DFT results

Compound; Symmetry; Case; experimental value; Functional; Remark; Result
gray tin (Sn); -; -; bulk modulus 42.5 GPa (semiconducting form); r2SCAN+rVV10; -; B_0 46 GPa
monoclinic BiTaSe4; C2/c, monoclinic; -; -; PET-MAD-S 1.6 (machine-learned potential); doubtful: it relaxed to a cell whose proportions differ from the given one's by over 8%; B_0 26 GPa
monoclinic Cd3HgZnSe5; Cm, monoclinic; -; -; Stillinger-Weber (force field); without LO-TO splitting; highest optical phonon frequency at Γ 307 1/cm
tetragonal AlCo; P4/nmm, tetragonal; -; AlCo (Pm-3m): band gap 0 eV (metallic, no gap); DFT (PBE); -; calculated electronic band gap 0.00 eV
monoclinic FeCo2Se4; C2/m, monoclinic; -; -; SCAN; -; net magnetization 0.50 μ_B/atom
InBi; Pmmn; -; -; PBE+rVV10L; -; formation energy from the elements 0.01 eV/atom
monoclinic Ir2PtPdSi4; Pm, monoclinic; -0.8% equibiaxial strain in (001); -; optB86b-vdW; -; DOS near E_F (about ±0.2 eV) 0.174 states/eV per atom
τ-AlMn; P4/mmm, tetragonal; -; -; DFT (PBE); -; net magnetization 1.17 μ_B/atom
ZnGeO2; Cmc21; at 1.5 GPa; -; HSE06@PBE; -; calculated E_g^dir 3.071 eV
Co2GeSi; P21/m; -; -; optB86b-vdW; -; formation energy from the elements -0.37 eV/atom
monoclinic Hf2ZrTiO8; P2/m, monoclinic; -; -; DFT (PBEsol); -; "lattice parameter a 4.757 Å; cell length b 3.159 Å; unit cell dimension c 9.530 Å; D_calc 7.237 g/cm³; nearest-neighbor distance averaged over all atoms 2.028 Å; β (conventional cell) 90.26 degrees"
Sc2AlIn3N6; P1; at 2.5 GPa; -; DFT (PBE); -; "maximum first-shell In–neighbour separation r_max 2.207 Å; change in cell volume -1.749 %"
monoclinic Y2GeSiO7; Cm, monoclinic; -; -; revPBE; doubtful: it includes the strain energy of another functional's geometry; formation energy from the elements -2.79 eV/atom
orthorhombic MoCo2Ni; Pmm2, orthorhombic; in the unit cell of MnCo2Ni; -; DFT (PBE); -; "DOS near E_F (about ±0.2 eV) 1.118 states/eV per atom; ⟨v_F⟩ 2.591 10⁵ m/s; spin polarization around the Fermi energy -19.02 %"
monoclinic Y5ScTa2O14; C2/m, monoclinic; -; -; DFT (PBEsol); -; cell volume per atom 12.7 A^3/atom
L12 Pt3Zn; Pm-3m, cubic; -; -; DFT (PBEsol); -; formation energy from the elements -0.32 eV/atom